First-principles data

the gas-phase protolysis Ta(CH3O)5 + N2H4 → Ta(NH2NH)(CH3O)4 + CH3OH by ωB97X-D3(BJ) → S(TS) − S(separated reactants) at 298 K and 1 bar on the singlet spin surface -181.1 J/(mol K), ZPE contribution to ΔH‡ relative to the separated reactants on the singlet surface -3.9 kJ mol⁻¹
HfN (Fm-3m), Pd on N's site by PBEsol on r2SCAN geometries (remark: not checked against measurements) → heat of solution of palladium (references: bulk Pd, N2) 6.51 eV
a Si dangling bond (backed by one Ge, one O and one Si) near the interface of HfO2/SiO2 on Si0.5Ge0.5(001) strained to Si, 0.7 Å into the Si0.5Ge0.5 from interface 1, the upper (001) face of Si0.5Ge0.5 against SiO2, total charge +1, reaction: Si-H → bare Si + H in a nearby bond by DFT-HSE06 (remark: one path at one site in one model; this method missed its lab check) → reverse barrier 0.81 eV
additional Br atom in a-Ta2N, mean over cells, without zero-point energy by DFT-r2SCAN (remark: not checked against measurements; a cell of the glass isn't fully settled; the settled glass's own saddles weren't calculated, which makes the barrier unsure; a most stable site has a host atom moved to another place, and a lower one may have been missed; an unconverged hop may be higher; a site's energy may be too low, if the glass itself settled; for H in metallic glasses such barriers are mostly above the measured ones; a learned potential made the glass) → activation energy for diffusion Qd 4.30 eV